vdW-DF2 run on Hf(NEtMe)4 adsorbed on bare TiN(111), ending in Ti, coverage 0.68 per nm², intact (remark: at best metastable, as a reacted form is lower in r2SCAN+rVV10) finished: shortest bond from adsorbate N to surface Ti = 2.37 Å